Simulation summary

r²SCAN+rVV10 gives Rb2La5In2Te6 (P-3m1) a volume per atom of 36.3 Å^3/atom.